the gas-phase dissociation OsCp → Os + Cp was studied in PBE0-D3(BJ)//ωB97X-D3(BJ) (remark: not checked against measurements; a structure keeps a stray imaginary mode), where its dissociation energy at 0 K equals 3.47 eV. the gas-phase dissociation Si(nPr)(OMe)2 → Si(nPr)(OMe) + OCH3 was studied in B2GP-PLYP-D3(BJ)//ωB97X-D3(BJ) (remark: not checked against measurements), where its dissociation energy at 0 K equals 3.41 eV. Within ωB97M-V//ωB97X-D3(BJ), cleavage of the CO–F bond in gas-phase FCO (remark: not checked against measurements) is found to have a dissociation energy at 0 K of 1.47 eV. cleavage of the CoH₂–O bond in gas-phase Co(O)H₂ was studied in CCSD(T)//ωB97X-D3(BJ) (remark: not checked against measurements; some of this molecule's thresholds have a large triples correction; spin-contaminated; a species has a lower, rearranged form; the neutral has a lower form), where its dissociation energy at 0 K equals 3.34 eV. Within PBE0-D3(BJ)//ωB97X-D3(BJ), cleavage of the IrOBr–Br bond in gas-phase IrOBr₂ (remark: not checked against measurements; includes a large, rough spin-orbit shift) is found to have a dissociation energy at 0 K of 2.80 eV. Within r2SCAN-D4//ωB97X-D3(BJ), the gas-phase dissociation THF → C4H7O (SMILES [CH]1CCCO1) + H (parent molecule: tetrahydrofuran) (remark: not checked against measurements) is found to have a dissociation energy at 0 K of 3.71 eV. Within B2GP-PLYP-D3(BJ)//ωB97X-D3(BJ), the gas-phase dissociation InCl(NMe3) → In(NMe3) + Cl (remark: not checked against measurements) is found to have a dissociation energy at 0 K of 4.59 eV. Within PBE0-D3(BJ)//ωB97X-D3(BJ), the gas-phase dissociation HfF2 → HfF + F (remark: not checked against measurements; the spin-orbit correction may lower a closed shell slightly too much) is found to have a dissociation energy at 0 K of 6.58 eV. cleavage of the SiF₂–Cl bond in gas-phase SiF₂Cl was studied in PBE0-D3(BJ)//ωB97X-D3(BJ) (remark: not checked against measurements), where its dissociation energy at 0 K equals 2.80 eV. Within PBE0-D3(BJ)//ωB97X-D3(BJ), the gas-phase dissociation SnH2(vinyl) → SnH2 + C2H3 (remark: not checked against measurements) is found to have a dissociation energy at 0 K of 2.09 eV. the gas-phase dissociation SiMe(NHMe) → SiMe + NHMe was studied in PBE0-D3(BJ)//ωB97X-D3(BJ) (remark: not checked against measurements), where its dissociation energy at 0 K equals 4.16 eV. the gas-phase dissociation Rh(OMe)3 → Rh(OMe)2 + OCH3 was studied in ωB97M-V//ωB97X-D3(BJ) (remark: not checked against measurements; unsure, as CCSD(T) disagrees), where its dissociation energy at 0 K equals 2.02 eV.